{"compound": "hexaindium heptasulfide (In6S7)", "space_group": "#11", "system": "temperature: 900, bands: hse06, carriers: holes, doping: 19", "method": "strained cells' levels (r2SCAN, without spin-orbit coupling)", "DP constant for holes [eV]": 4.2}
{"compound": "CdSb2", "space_group": "P21/c", "method": "strained cells' levels (r2SCAN, without spin-orbit coupling)", "DP constant for holes [eV]": 2.6}
{"compound": "La3Au3Bi4", "space_group": "#220", "system": "temperature: 300, bands: hse06, carriers: holes, doping: 19", "method": "strained cells' levels (r2SCAN, without spin-orbit coupling)", "DP constant for holes [eV]": 1.1}
{"compound": "Cu2WTe4", "space_group": "#121", "system": "temperature: 600, bands: hse06, carriers: holes, doping: 19", "method": "strained cells' levels (r2SCAN, without spin-orbit coupling)", "DP constant for holes [eV]": 2.0}
{"compound": "SnGeTeS", "space_group": "#160", "system": "temperature: 300, bands: hse06, carriers: holes, doping: 19", "method": "strained cells' levels (r2SCAN, without spin-orbit coupling)", "DP constant for holes [eV]": 3.7}
{"compound": "Ag2MgSnTe4", "space_group": "#82", "system": "temperature: 300, bands: hse06, carriers: holes, doping: 19", "method": "strained cells' levels (r2SCAN, without spin-orbit coupling)", "DP constant for holes [eV]": 1.9}
{"compound": "Sr2HgAs2", "space_group": "Cmc21", "method": "strained cells' levels (r2SCAN, without spin-orbit coupling)", "DP constant for holes [eV]": 2.1}
{"compound": "LiZr2RhIrCuSn2", "space_group": "R3m", "system": "temperature: 600, bands: hse06, carriers: holes, doping: 19", "method": "strained cells' levels (r2SCAN, without spin-orbit coupling)", "DP constant for holes [eV]": 1.5}
{"compound": "Pb2PoTe", "space_group": "#166", "system": "temperature: 300, bands: hse06, carriers: holes, doping: 19", "method": "strained cells' levels (r2SCAN, without spin-orbit coupling)", "DP constant for holes [eV]": 2.9}
{"compound": "As2Te2Se", "space_group": "#166", "system": "temperature: 600, bands: hse06, carriers: holes, doping: 19", "method": "strained cells' levels (r2SCAN, without spin-orbit coupling)", "DP constant for holes [eV]": 3.0}
{"compound": "Zn2AuAlTe4", "space_group": "I-42m", "system": "temperature: 600, bands: hse06, carriers: holes, doping: 19", "method": "strained cells' levels (r2SCAN, without spin-orbit coupling)", "DP constant for holes [eV]": 1.7}
{"compound": "Ba4Zn4Sn19", "space_group": "#217", "system": "temperature: 600, bands: hse06, carriers: holes, doping: 19", "method": "strained cells' levels (r2SCAN, without spin-orbit coupling)", "DP constant for holes [eV]": 2.4}